Computed values

formula & method & mean linear thermal expansion at 300 K in the full quasi-harmonic approximation by HSE06 [10⁻⁶/K] \\
\hline
double perovskite tricalcium tungstate & fully quasi-harmonic phonons in HSE06 (with r²SCAN's k-mesh correction) & 10.3 \\